{"compound": "hexagonal La2O3", "system": "Si substitutional on La next to the O self-interstitial, charge +2, spin 1/2, about Cs symmetry, nucleus: La with 7 O at 2.31 to 2.73 Å, 3.3 Å from the atom with the most spin, mean of 2 alike", "method": "DD-PBE0 on HSE06 geometries", "remark": "the isotropic part lacks core polarization", "¹³⁹La Fermi contact hyperfine coupling [MHz]": 0.22, "¹³⁹La dipolar hyperfine term A_dip (A∥ = A_iso + 2A_dip) [MHz]": 3.47}